First-principles data

Crystal & System & Functional & Remark & Result \\
\hline
Mo(Ru) Σ3 (111)/[1$\bar{1}$0] symmetric tilt grain boundary, bcc Mo host with Ru at the boundary & A = 0.69 nm² per solute & r²SCAN & only its sign was checked against measurements & Rice-Wang change in work of separation per solute atom, solute at its most stable site on either fracture surface (negative if embrittling) 0.33 eV; ΔW$_{sep}$ (solute at its lowest-energy fracture-surface site) 0.08 J/m^2 \\
Bi at the Σ3 (112)[1-10] symmetric tilt grain boundary in fcc Cu & one solute atom per 0.63 nm² & GGA-PBEsol & only its sign in r2SCAN was checked against measurements & Rice-Wang change in work of separation per solute atom, solute at its most stable site on either fracture surface (negative if embrittling) -2.30 eV \\
hcp Ru (10$\bar{1}$2)[1$\bar{2}$10] symmetric tilt grain boundary containing Ni & A = 0.69 nm² per solute & GGA-PBEsol & only its sign in r2SCAN was checked against measurements & Rice-Wang change in work of separation per solute atom, solute at its most stable site on either fracture surface (negative if embrittling) -0.10 eV \\